Relaxed structures from a DFT study of gaseous Hf(OMe)4(NCMe); name: (acetonitrile)tetramethoxohafnium

They can include metastable forms and fragments. An ion may have rearranged or come apart. Learned potentials proposed many of the starting structures.

The neutral form of Hf(OMe)3(NCMe) (5 C, 12 H, 1 Hf, 1 N and 3 O atoms, doublet), relaxed in ωB97X-D3(BJ):
22
pbc="F F F"
Hf -0.063 0.267 0.019
C -0.58 3.527 0.177
O -0.318 2.178 -0.055
H -1.354 3.9 -0.517
H -0.938 3.687 1.21
H 0.332 4.134 0.031
C 3.142 -0.137 -0.721
O 1.801 -0.065 -0.349
H 3.732 -0.669 0.047
H 3.257 -0.68 -1.677
H 3.572 0.873 -0.845
C -2.008 -0.896 -2.396
O -1.224 -0.513 -1.31
H -2.525 -0.025 -2.837
H -1.39 -1.364 -3.183
H -2.775 -1.627 -2.083
C -0.398 -2.563 2.52
C -0.399 -1.238 1.824
N -0.69 -0.079 2.104
H 0.62 -2.98 2.511
H -0.751 -2.464 3.559
H -1.044 -3.265 1.973

The cation of Hf(OMe)3(NCMe) (5 C, 12 H, 1 Hf, 1 N and 3 O atoms, charge +1, singlet), relaxed in ωB97X-D3(BJ):
22
pbc="F F F"
Hf 0.095 0.269 -0.37
C -0.667 3.382 0.399
O -0.383 2.013 0.193
H -1.421 3.723 -0.327
H -1.059 3.526 1.418
H 0.249 3.98 0.279
C 3.304 0.054 -1.089
O 1.952 0.058 -0.68
H 3.727 1.067 -1.002
H 3.88 -0.631 -0.449
H 3.381 -0.282 -2.135
C -1.695 -0.692 -2.965
O -0.983 -0.382 -1.784
H -2.31 0.168 -3.271
H -0.993 -0.943 -3.774
H -2.353 -1.555 -2.781
C -0.887 -2.582 3.446
C -0.594 -1.733 2.302
N -0.363 -1.064 1.4
H -0.821 -1.982 4.366
H -1.902 -2.992 3.341
H -0.155 -3.402 3.484

The anion of Hf(OMe)3(NCMe) (5 C, 12 H, 1 Hf, 1 N and 3 O atoms, charge -1, singlet), relaxed in ωB97X-D3(BJ):
22
pbc="F F F"
Hf 0.336 -0.055 -0.542
C 1.11 2.986 -0.981
O 1.319 1.615 -1.063
H 1.024 3.443 -1.99
H 0.185 3.233 -0.424
H 1.956 3.492 -0.469
C 2.32 -2.119 0.959
O 1.81 -1.358 -0.076
H 1.697 -2.046 1.875
H 2.378 -3.196 0.686
H 3.349 -1.802 1.234
C -1.938 -0.943 -2.56
O -0.644 -0.934 -2.055
H -1.991 -0.44 -3.549
H -2.305 -1.981 -2.705
H -2.651 -0.426 -1.887
C -1.362 -0.07 2.69
C -0.81 0.09 1.289
N -1.308 0.879 0.409
H -0.585 0.173 3.436
H -2.243 0.581 2.856
H -1.649 -1.122 2.869
